{"compound": "Sr2AlInBi4", "space_group": "Pmma", "system": "2 + 2 superlattice", "method": "r2SCAN", "formation energy [eV/atom]": -0.40}